According to r2SCAN, dissolved Bi in Sc-Al compound ScAl (Pm-3m) (chemical potentials bounded by the elemental phases or spontaneous vacancy formation, competing compounds not considered) (remark: this method missed its lab check; may not be converged with the cell's size; this route is in doubt) has an equilibrium activation energy for diffusion by the Sc vacancy mechanism, relative to its most stable site (Sc-rich limit) of 4.46 eV and an equilibrium activation energy Q for diffusion via Sc vacancies in the Al-rich limit, measured from its lowest-energy site of 1.50 eV.